DFT results

Within LDA, orthorhombic GeTe (germanium monotelluride) [Pnma, no. 62] is found to have an E_f of -0.06 eV/atom. In experiments on GeTe (R3m), the formation enthalpy is -33.5 kJ/mol.